Calculated properties

Task: estimate the DFT (r2SCAN) result for P on O's site in ZnInGaO4 (R3m) (ordered model, (3 Ga + 1 Zn)-coordinated O site, charge -1).
Answer: on-site force constant of P along the softest direction 12.7 eV/Å², on-site force constant of P along the intermediate principal axis 22.2 eV/Å² and on-site IFC of P (stiffest axis) 22.2 eV/Å²